Compound	Symmetry	Theory	Remark	Result	expt.
FeAl	Pnma	MACE-MPA-0 (machine-learned potential)	-	formation energy from the elements -0.25 eV per atom	FeAl (B2, Pm-3m): formation enthalpy -50 kJ/mol
IrCr2SbO8	Cmmm, no. 65	r²SCAN	doubtful	calculated density 7.186 g/cm^3; average nearest-neighbor distance 1.956 Å; cell length a 6.368 Å; b 6.453 Å; unit-cell parameter c 6.141 Å; average of the 6 shortest interatomic distances from the Sb site 1.986 Å	-